CdB2HfO6 (space group R-3, No. 148), +2.4% biaxial strain in (0001), no Poisson relaxation by DFT-PBEsol → average nearest-neighbor distance 1.563 Å, shortest Cd–neighbor distance in the first coordination shell 2.392 Å, longest Cd bond length in the first coordination shell 2.392 Å
HfSeTe, 2D form by DFT-PBEsol → average nearest-neighbor distance 2.719 Å, vertical distance between the top and bottom atoms 3.340 Å, length of lattice vector a 3.792 Å, average nearest-neighbor distance at the 6-coordinate Hf site 2.758 Å
CuIn (space group Imma), on the lattice of AuIn by DFT-PBEsol → average nearest-neighbor distance 2.719 Å, average nearest-neighbor distance at the 10-coordinate Cu site 2.917 Å
alpha-Sn2P2O7 (space group P21/c), +3% biaxial strain in the (001) plane, other dimensions held by DFT-PBEsol → average nearest-neighbor distance 1.648 Å, shortest Sn–neighbor distance in the first coordination shell 2.149 Å, longest Sn bond length in the first coordination shell 2.237 Å
calcite-type manganese carbonate, [0001], [11-20] shear strain component = +4.5% by DFT-PBE (remark: not the ground state) → average nearest-neighbor distance 1.470 Å, shortest Mn–neighbor distance in the first coordination shell 2.166 Å, longest Mn bond length in the first coordination shell 2.257 Å
Ca2Zn3Si (space group R-3m, No. 166), using the Ca2Hg3Si cell parameters by DFT-PBE → average nearest-neighbor distance 3.121 Å, average nearest-neighbor distance at the 6-coordinate Zn site 2.957 Å
Fe5CoS6 (space group P-3m1, No. 164), using the Fe5CoSe6 cell parameters by DFT-PBE → average nearest-neighbor distance 2.496 Å, average nearest-neighbor distance at the 6-coordinate S site 2.538 Å
Ba3ZrSn2O9 (space group P4/mmm), on the lattice of Ba3ZrTi2O9 by DFT-PBEsol → average nearest-neighbor distance 2.184 Å, average nearest-neighbor distance at the 6-coordinate Sn site 2.020 Å
FeMnPdNi (space group Pmmm), on the lattice of FePtPdNi by DFT-PBEsol → average nearest-neighbor distance 2.620 Å, average nearest-neighbor distance at the 12-coordinate Mn site 2.645 Å
HfTi5C3N3 (space group Pm), +3% shear strain between [001] and [010] by DFT-PBE → average nearest-neighbor distance 2.127 Å, shortest N–neighbor distance in the first coordination shell 2.103 Å, longest N bond length in the first coordination shell 2.251 Å
NaNbCl6, sheet, +3% biaxial strain in its plane by DFT-PBEsol → average nearest-neighbor distance 2.411 Å
cuprous oxide (space group R-3m, No. 166), uniaxial [1-100] strain of +2.4%, laterally clamped by DFT-PBEsol → average nearest-neighbor distance 1.853 Å, shortest O–neighbor distance in the first coordination shell 1.849 Å, longest O bond length in the first coordination shell 1.870 Å